DFT results

DFT-LDA predicts that tetragonal NbRu2Fe(110) (#123) (film 8.8 angstroms in thickness) has a work function of 4.95 eV.
WC gives monoclinic Ba2Pt2Au2BiAsSb2 (#6) a density of states within about 0.4 eV of the Fermi level of 0.344 states/eV per atom.
r2SCAN meta-GGA predicts that a (110) film of RuIr8 (about 12 Å thick ({100} on the underlying cubic axes)) has a density of states within about 0.2 eV of the Fermi level of 0.943 states/eV per atom.
r2SCAN+rVV10 gives the (100) surface of Pd5Ag2 (C2/c) (12.3 Å film) a surface energy of 2.11 J/m².
GGA-PBEsol gives a neutral N vacancy (site 1 of 2) in Hf4CN3 (P4/mmm) (32-atom cell, from the pure elements) a defect formation energy of 3.45 eV.
rVV10 predicts that a sheet of monoclinic FeNiSe4 (#12) (2-layer slab) has a net moment of 0.25 μB per atom.
SevenNet-l3i5+D3(BJ) (machine-learned potential) gives triclinic Y4HfZr2O12 (#2) a bulk modulus of 162 GPa.
DFT-LDA gives Mo substituting for Pt in L10 CoPt (P4/mmm) (1 in 16) (remark: doubtful: it includes the strain energy of another functional's geometry) a substitution energy of -0.04 eV.
PBEsol+DMFT gives Be substituting for Fe (next to 4 Fe and 4 Ga) in D03 Fe3Ga (Fm-3m) (1 in 24) a largest lasting moment of a d shell in the paramagnet of 2.249 μB and a largest instantaneous moment of a d shell of 2.556 μB.
GGA-PBEsol predicts that substitutional vanadium on the Ti site in B11 TiAg (site fraction 1/16) has a density of states within about 0.4 eV of the Fermi level of 0.644 states/eV per atom.
DD-r2SCANH gives a Sr_K center (9-fold site) in trigonal KInBr3 (#147) (site fraction 1/8) a theoretical widest gap near the Fermi level of 2.216 eV, a theoretical gap between filled and empty levels of 1.831 eV, a net spin moment of the cell of 1 μB and a largest spin moment on one atom of 0.266 μB.
MS-B86bl predicts that rhombohedral SrNi2Ge (#166) (remark: doubtful: it includes the strain energy of another functional's geometry) has an energy of formation of -0.40 eV per atom.
r2SCAN meta-GGA gives YWN3 (R3c) a lattice constant a of 5.544 Å and a lattice constant c of 13.78 Å.
WC predicts that the (10-10) surface of NaSrBi (P-62m) (21.6 Å film) has an ionization potential of 2.43 eV.
r2SCAN meta-GGA gives orthorhombic ordered LaAl0.5Ga0.5 (#63) a bulk modulus of 58 GPa.
r2SCAN meta-GGA predicts that Au substituting for Ni (site 2 of 3) in Mn2IrNi3Ga2 (P-4m2) (1 in 12) has a density of states within about 0.4 eV of the Fermi level of 0.362 states/eV per atom, a spin polarisation near the Fermi level of -8.02 %, a net spin moment of the cell of 35.15 μB and a largest spin moment on one atom of 3.759 μB.
rev-vdW-DF2 gives InGaO3 (Cmc21) an energy of formation of -1.81 eV per atom.
BEEF-vdW gives orthorhombic Sc6Rh5Ge(001) (#71) (film 20.5 angstroms in thickness) a density of states within about 0.2 eV of the Fermi level of 0.597 states/eV per atom.
HSE06 hybrid DFT predicts that an As_S center in tetragonal ordered Mg0.25Cd0.5Hg0.25S (#121) (site fraction 1/16) (remark: doubtful: the run may have ended in a false, metastable or unconverged electronic or spin state) has a substitution energy of 2.63 eV.
r2SCAN+SOC predicts that tetragonal ScHf4Rh5(110) (#123) (film 9.2 angstroms in thickness) has a density of states within about 0.2 eV of the Fermi level of 0.534 states/eV per atom.
r2SCAN meta-GGA gives tetragonal FePd2Cu (#123) a net moment of 0.94 μB per atom.
BEEF-vdW gives trigonal NiAgCu2Al6 (#156) a density of states within about 0.4 eV of the Fermi level of 0.269 states/eV per atom.
PET-OMat-S (machine-learned potential) predicts that tetragonal ordered Mo0.5W0.5Rh3Al2 (#139) has a bulk modulus of 220 GPa.
HISS predicts that tetragonal Mo4Cr(110) (#87) (film 4.9 angstroms in thickness) has a theoretical band gap of 0.00 eV.
r2SCAN meta-GGA predicts that tetragonal CoSn4(100) (#125) (film 9.3 angstroms in thickness) has a surface energy of 0.84 J/m².
r2SCAN+rVV10 predicts that the (010) surface of Ga3NP2 (Imm2) (16.4 Å film) has an ionization potential of 5.49 eV.
HSE06 hybrid DFT gives Ga substituting for Ge (3-fold site) in GeC (P-6m2) (1 in 16) a theoretical widest gap near the Fermi level of 1.231 eV and a theoretical gap between filled and empty levels of 0.000 eV.
r2SCAN+D3(BJ) gives orthorhombic BeZnS2(010) (#26) (film 6.3 angstroms in thickness) an electron affinity of 2.65 eV.
GGA-PBEsol gives a Sn_In^{×} center (10-fold site) in hexagonal Ba2Sr3In5Sn (#187) (supercell size: 33 atoms, reference: pure elements) a defect formation energy of -0.36 eV.
PET-OMat-S (machine-learned potential) gives a Mo_Si^{×} center (next to 10 Mo) in monoclinic Mo10Si5P (#5) (supercell size: 32 atoms, reference: pure elements) a defect formation energy of 1.95 eV.
HSE06 hybrid DFT predicts that LaYSb (P4/nmm) has a bulk modulus of 61 GPa.
optB88-vdW predicts that tetragonal Sr2CaPd4Sb3 (#115) has a density of states within about 0.4 eV of the Fermi level of 0.463 states/eV per atom.